[r²SCAN] a-InGaZnO (In:Ga:Zn = 1:4:1), Ga atom (bonded to 4 O; 2.69 Å from the defect) at interstitial H (charge -1; as a hydroxyl; nearest metals Ga at 2.3 Å, Ga at 2.4 Å, Ga at 2.6 Å, Ga at 2.7 Å and Ga at 2.8 Å) (remark: such values missed their lab check; a learned potential made the glass; metals trap two of the electrons, and in HSE06 such forms are almost never as stable as charge +1; includes a lasting rearrangement of the glass): C_Q(⁷¹Ga) = 18.6 MHz, electric field gradient asymmetry parameter = 0.43
[r²SCAN] non-crystalline Ga-Zn oxide of metal composition Ga:Zn = 5:1, Ga atom (bonded to 4 O at 1.81 to 1.86 Å), quenched structure 7, no defects (remark: such values missed their lab check; a learned potential made the glass): C_Q(⁷¹Ga) = 8.9 MHz, electric field gradient asymmetry parameter = 0.88